Calculated properties

Task: estimate the PBE+D3(BJ) result for 1T-TaS₂.
Answer: unit-cell parameter a 3.327 angstrom, c-axis length 5.782 angstrom, density 7.342 g/cc, mean distance to the closest neighbouring atom 2.466 angstrom, smallest first-neighbour distance of sulfur 2.466 angstrom and maximum distance from S to its first-shell neighbors 2.466 angstrom
When TaS2 (P-3m1) is measured, a = 3.36, c = 5.9 Å (octahedral coordination) and the density is 7.1 g/cm³ (1s, pycnometry).